With HSE06, we obtain for AlPrH6 (R-3m) an ε∞ of 5.74, an index of refraction (n) of 2.40, an optical anisotropy Δn of 0.033, a sub-bandgap reflectance of 0.169 and an electronic polarisability of 11.0 Å³ per formula unit.